## Hf₄TiN₅ (No. 12), neutral N vacancy defect (Vac_N) (next to 6 Hf), 30-atom cell, from the pure elements
GGA-PBEsol results
remark: doubtful
defect formation enthalpy ΔHf: 3.7 eV

## ZrTiN (No. 31), neutral Ti vacancy defect (Vac_Ti), 24-atom cell, from the pure elements
DFT-LDA results
remark: doubtful: it includes the strain energy of another functional's geometry
defect formation enthalpy ΔHf: 4.3 eV

## SbTe₂I (No. 51), neutral I vacancy defect (Vac_I), 32-atom cell, from the pure elements
GGA-PBEsol results
remark: doubtful
defect formation enthalpy ΔHf: 1.5 eV

## InGa3Al2N6 (P3m1), neutral N vacancy (site 1 of 6), 36-atom cell, from the pure elements
GGA-PBEsol results
remark: doubtful: it includes the strain energy of another functional's geometry
defect formation enthalpy ΔHf: 3.6 eV

## MgZnSe₂ (No. 166), neutral Se self-interstitial (Seᵢ), 28-atom cell, from the pure elements
r2SCAN+SOC results
remark: doubtful: it includes the strain energy of another functional's geometry
defect formation enthalpy ΔHf: 1.8 eV

## CoAl2O4 (Fd-3m), neutral Al vacancy, 28-atom cell, from the pure elements
r2SCAN+rVV10 results
remark: doubtful: it includes the strain energy of another functional's geometry
defect formation enthalpy ΔHf: 9.0 eV

## CdZn₂Te₃ (No. 156), neutral F interstitial defect (Fᵢ), 24-atom cell, from the pure elements
vdW-DF-C09 results
remark: doubtful: it includes the strain energy of another functional's geometry
defect formation enthalpy ΔHf: -2.5 eV

## TaWS₃Te (No. 156), neutral Te vacancy defect (Vac_Te), 24-atom cell, from the pure elements
PET-MAD-S 1.6 (machine-learned potential) results
remark: doubtful: it includes the strain energy of another functional's geometry
defect formation enthalpy ΔHf: 2.1 eV